Calculated properties

DFT (PBEsol) gives Co$_{3}$Pd$_{3}$In$_{2}$Sn$_{2}$ (space group No. 25) (on the lattice of Co3Pd3In2Bi2) a mean distance to the nearest neighbour of 2.571 Å and a mean distance from the Sn site to its 9 nearest neighbours of 2.749 Å.
DFT-LDA predicts that KMo$_{3}$Se$_{3}$ (space group No. 176) (on the lattice of KMo3S3) has a mean distance to the nearest neighbour of 2.669 Å and a mean distance from the Se site to its 4 nearest neighbours of 2.608 Å.
DFT (r2SCAN) gives A15 niobium-germanium (+2% biaxial strain in the (110) plane, other dimensions held) a mean distance to the nearest neighbour of 2.656 Å, a shortest distance from Nb to its first shell of neighbours of 2.553 Å and a longest distance from Nb to its first shell of neighbours of 3.226 Å.
DFT (PBEsol) predicts that B1 indium nitride (+2.4% biaxial strain in the (001) plane, other dimensions held) has a mean distance to the nearest neighbour of 2.320 Å, a shortest distance from In to its first shell of neighbours of 2.320 Å and a longest distance from In to its first shell of neighbours of 2.376 Å.
DFT-LDA gives a sheet of Zr2SnPtS8 a mean distance to the nearest neighbour of 2.438 Å, a height between the outermost atoms of 2.986 Å, a lattice constant a of 7.137 Å, a lattice constant b of 12.21 Å and a mean distance from the S site to its 3 nearest neighbours of 2.505 Å.
DFT (PBE) predicts that a two-dimensional structure of cobalt chloride (+4% uniaxial strain along a shortest lattice vector) has a mean distance to the nearest neighbour of 2.411 Å, a height between the outermost atoms of 2.619 Å, a shortest distance from Cl to its first shell of neighbours of 2.411 Å, a longest distance from Cl to its first shell of neighbours of 2.474 Å and a transverse strain in the plane of -1.606 %.
DFT (r2SCAN) gives PtPdGeSi (space group P21/m) (+1% biaxial strain in the (100) plane, other dimensions held) a mean distance to the nearest neighbour of 2.456 Å, a shortest distance from Si to its first shell of neighbours of 2.407 Å and a longest distance from Si to its first shell of neighbours of 2.601 Å.
DFT (PBEsol) predicts that Ca$_{2}$PbSnO$_{6}$ (space group No. 87) (on the lattice of Ca2PbTiO6) has a mean distance to the nearest neighbour of 2.093 Å and a mean distance from the Sn site to its 6 nearest neighbours of 2.011 Å.
DFT (PBEsol) gives ScInAl$_{2}$O$_{6}$ (space group No. 146) (-3% biaxial strain in the (0001) plane, other dimensions held) a mean distance to the nearest neighbour of 1.883 Å, a shortest distance from O to its first shell of neighbours of 1.843 Å and a longest distance from O to its first shell of neighbours of 2.263 Å.
rev-vdW-DF2 predicts that PbZnSSe (space group No. 186) (on the lattice of PbCdSSe) has a mean distance to the nearest neighbour of 2.603 Å and a mean distance from the Zn site to its 4 nearest neighbours of 2.500 Å.
DFT (PBEsol) predicts that TiSn2Si3O12 (space group P2) (+2% biaxial strain in the (100) plane, other dimensions held) has a mean distance to the nearest neighbour of 1.692 Å, a shortest distance from Ti to its first shell of neighbours of 1.798 Å and a longest distance from Ti to its first shell of neighbours of 1.808 Å.
DFT (PBE) gives ordered SnS$_{0.4}$Se$_{0.6}$ (space group No. 166) (-3% uniaxial strain along [100], other dimensions held) a mean distance to the nearest neighbour of 2.909 Å, a shortest distance from Se to its first shell of neighbours of 2.964 Å and a longest distance from Se to its first shell of neighbours of 3.004 Å.
DFT (PBE) predicts that a two-dimensional structure of MoReS$_{4}$ (-2.4% biaxial strain in its plane) has a mean distance to the nearest neighbour of 2.391 Å, a height between the outermost atoms of 3.364 Å, a shortest distance from Mo to its first shell of neighbours of 2.407 Å and a longest distance from Mo to its first shell of neighbours of 2.449 Å.
DFT (PBEsol) gives InGaAlAs$_{3}$ (space group No. 156) (on the lattice of InGaAlP3) a mean distance to the nearest neighbour of 2.392 Å and a mean distance from the As site to its 4 nearest neighbours of 2.426 Å.
rev-vdW-DF2 predicts that Ag5Cu2Al5 (space group P3m1) (+4.5% shear strain between [1-100] and [11-20]) has a mean distance to the nearest neighbour of 2.715 Å, a shortest distance from Cu to its first shell of neighbours of 2.534 Å and a longest distance from Cu to its first shell of neighbours of 2.917 Å.
DFT (PBE) predicts that Y$_{3}$TlZnP$_{4}$ (space group No. 215) (+1.6% biaxial strain in the (001) plane, other dimensions held) has a mean distance to the nearest neighbour of 2.655 Å, a shortest distance from Zn to its first shell of neighbours of 2.497 Å and a longest distance from Zn to its first shell of neighbours of 2.497 Å.
DFT (PBEsol) predicts that rhombohedral Bi (space group R-3m) (+3% uniaxial strain along [1-100], other dimensions held) has a mean distance to the nearest neighbour of 3.095 Å, a shortest distance from Bi to its first shell of neighbours of 3.095 Å and a longest distance from Bi to its first shell of neighbours of 3.554 Å.
DFT (PBE) gives sodium lanthanum titanate (space group No. 38) (+1.8% shear strain between [010] and [001]) a mean distance to the nearest neighbour of 2.048 Å, a shortest distance from Ti to its first shell of neighbours of 1.865 Å and a longest distance from Ti to its first shell of neighbours of 2.096 Å.
r²SCAN+D3(BJ) predicts that Al4Se3S (space group P3m1) (on the lattice of Ga4Se3S) has a mean distance to the nearest neighbour of 2.409 Å and a mean distance from the Al site to its 4 nearest neighbours of 2.448 Å.
DFT (PBEsol) gives SrPbO$_{2}$ (space group No. 28) (on the lattice of BaPbO2) a mean distance to the nearest neighbour of 2.345 Å and a mean distance from the Sr site to its 6 nearest neighbours of 2.711 Å.
rVV10 predicts that trigonal GST (-2.4% biaxial strain in the (0001) plane, other dimensions held) has a mean distance to the nearest neighbour of 3.003 Å, a shortest distance from Te to its first shell of neighbours of 2.988 Å and a longest distance from Te to its first shell of neighbours of 3.211 Å.
DFT (r2SCAN) predicts that ordered Na$_{0.5}$Li$_{0.5}$Pd$_{3}$ (space group No. 12) (+2% biaxial strain in the (001) plane, other dimensions held) has a mean distance to the nearest neighbour of 2.733 Å, a shortest distance from Li to its first shell of neighbours of 2.708 Å and a longest distance from Li to its first shell of neighbours of 2.844 Å.
DFT (PBEsol) predicts that ZrW$_{3}$Si$_{4}$ (space group No. 25) (+1% uniaxial strain along [010], other dimensions held) has a mean distance to the nearest neighbour of 2.559 Å, a shortest distance from W to its first shell of neighbours of 2.497 Å and a longest distance from W to its first shell of neighbours of 2.674 Å.
DFT (PBEsol) predicts that CuTiN$_{2}$ (space group No. 194) (on the lattice of CuMoN2) has a mean distance to the nearest neighbour of 2.090 Å and a mean distance from the Ti site to its 6 nearest neighbours of 2.051 Å.
rev-vdW-DF2 predicts that B$_{6}$N$_{5}$P (space group No. 8) (-4.5% biaxial strain in the (001) plane, other dimensions held) has a mean distance to the nearest neighbour of 1.457 Å, a shortest distance from P to its first shell of neighbours of 1.906 Å and a longest distance from P to its first shell of neighbours of 1.920 Å.
DFT (PBE) predicts that BaNiSnTe$_{4}$ (space group No. 82) (+1.5% biaxial strain in the (001) plane, other dimensions held) has a mean distance to the nearest neighbour of 2.768 Å, a shortest distance from Ni to its first shell of neighbours of 2.576 Å and a longest distance from Ni to its first shell of neighbours of 2.722 Å.
rev-vdW-DF2 gives a sheet of Sn2Ge2SSe3 (+1% biaxial strain in its plane) a mean distance to the nearest neighbour of 2.593 Å, a height between the outermost atoms of 8.298 Å, a shortest distance from Ge to its first shell of neighbours of 2.414 Å and a longest distance from Ge to its first shell of neighbours of 2.663 Å.
DFT (PBEsol) predicts that lanthanum ferrite (space group No. 156) (on the lattice of LaScO3) has a mean distance to the nearest neighbour of 2.101 Å and a mean distance from the Fe site to its 4 nearest neighbours of 2.053 Å.
DFT (PBE) gives Ba$_{2}$SrTi$_{3}$O$_{9}$ (space group No. 25) (+4.5% shear strain between [100] and [001]) (remark: doubtful: the cells may differ in a second way, such as a distortion that only some of them made, so their differences needn't come from the stated change) a mean distance to the nearest neighbour of 2.053 Å, a shortest distance from Sr to its first shell of neighbours of 2.659 Å and a longest distance from Sr to its first shell of neighbours of 3.524 Å.
DFT (PBEsol) predicts that ScSe (space group Fm-3m) (on the lattice of ScS) has a mean distance to the nearest neighbour of 2.572 Å and a mean distance from the Se site to its 6 nearest neighbours of 2.572 Å.
DFT (r2SCAN) gives D019 Ti$_{3}$Ga (+1.5% uniaxial strain along [11-20], other dimensions held) a mean distance to the nearest neighbour of 2.794 Å, a shortest distance from Ti to its first shell of neighbours of 2.789 Å and a longest distance from Ti to its first shell of neighbours of 2.980 Å.
DFT (PBE) predicts that a two-dimensional structure of ordered HfS$_{1.5}$Se$_{0.5}$ (+3% uniaxial strain in its plane, at right angles to a shortest lattice vector, other dimensions held) has a mean distance to the nearest neighbour of 2.576 Å, a height between the outermost atoms of 3.012 Å, a shortest distance from S to its first shell of neighbours of 2.547 Å and a longest distance from S to its first shell of neighbours of 2.582 Å.